zirconium titanate (ZrTiO4) (Pmc2_1), neutral vacancy on the Ti sublattice (V_Ti), 24-atom simulation cell; DFT (PBE); average outward displacement of the defect's nearest neighbors: 0.374 Å; largest displacement of a host atom: 1.141 Å
In2AlAsSb2 (P3m1), neutral In vacancy (next to 1 As and 3 Sb), under +2% of biaxial strain in the (0001) plane (on the ordered crystal's own axes), 24-atom cell; DFT (PBEsol); average outward displacement of the defect's nearest neighbors: -0.428 Å; largest displacement of a host atom: 0.436 Å
SnSi4C5 (Cm), neutral C vacancy (site 3 of 5), 30-atom cell; DFT (PBEsol); average outward displacement of the defect's nearest neighbors: 0.009 Å; largest displacement of a host atom: 0.109 Å
wurtzite AlN (P63mc), neutral Al vacancy, 36-atom cell; DFT-LDA; average outward displacement of the defect's nearest neighbors: 0.189 Å; largest displacement of a host atom: 0.217 Å
PdTeSe (P3m1), neutral vacancy on the Pd sublattice (V_Pd), 27-atom simulation cell; DFT-LDA; average outward displacement of the defect's nearest neighbors: 0.218 Å; largest displacement of a host atom: 0.360 Å
PtPdTe4 (P2_1/c), neutral Te antisite on the Pt site (Te_Pt), 24-atom simulation cell; rev-vdW-DF2; average outward displacement of the defect's nearest neighbors: 0.248 Å; largest displacement of a host atom: 0.262 Å
CuGaSSe (Cc), neutral vacancy on the Se sublattice (V_Se), 32-atom simulation cell, +0.75% equibiaxial strain parallel to (001), a {001} plane of the underlying tetragonal lattice; DFT (PBE); average outward displacement of the defect's nearest neighbors: 0.035 Å; largest displacement of a host atom: 0.617 Å
MgCd2PAs (P3m1), neutral vacancy on the Cd sublattice (V_Cd) (next to 3 As, 3 Cd and 1 P), 30-atom simulation cell; DFT (PBEsol); average outward displacement of the defect's nearest neighbors: -0.164 Å; largest displacement of a host atom: 0.263 Å
tetratantalum hafnium pentacarbide (HfTa4C5) (R-3m), neutral vacancy on the Hf sublattice (V_Hf), 40-atom simulation cell; DFT (PBEsol); average outward displacement of the defect's nearest neighbors: 0.049 Å; largest displacement of a host atom: 0.082 Å
Ti2InC (P6_3/mmc), neutral vacancy on the C sublattice (V_C), 32-atom simulation cell; DFT (PBEsol); average outward displacement of the defect's nearest neighbors: 0.075 Å; largest displacement of a host atom: 0.076 Å
Fe9CoPt2 (P2/m), neutral Pt-on-Fe antisite (site 3 of 6), 24-atom cell; r2SCAN meta-GGA (remark: doubtful: a label or description may not fit the structure that was computed); average outward displacement of the defect's nearest neighbors: 0.033 Å
Ga2Al2P3As (Pm), neutral vacancy on the As sublattice (V_As) (next to 4 Ga), 32-atom simulation cell; DFT (PBEsol); average outward displacement of the defect's nearest neighbors: -0.153 Å; largest displacement of a host atom: 0.366 Å
Sc2ZrAs2Se2 (Pmmm), neutral vacancy on the As sublattice (V_As) (6-fold site), 28-atom simulation cell; DFT (PBEsol); average outward displacement of the defect's nearest neighbors: 0.033 Å; largest displacement of a host atom: 0.075 Å
NbW2MoSe8 (Pmm2), neutral vacancy on the W sublattice (V_W) (site 2 of 2), 24-atom simulation cell; r2SCAN+rVV10; average outward displacement of the defect's nearest neighbors: 0.005 Å; largest displacement of a host atom: 0.070 Å
SnPbSi6 (R3m), neutral Si antisite on the Sn site (Si_Sn), 32-atom simulation cell; DFT (PBE); average outward displacement of the defect's nearest neighbors: -0.175 Å; largest displacement of a host atom: 0.177 Å
theta-alumina, neutral vacancy on the O sublattice (V_O) (site 1 of 3), 30-atom simulation cell; DFT (PBE); average outward displacement of the defect's nearest neighbors: -0.054 Å; largest displacement of a host atom: 0.215 Å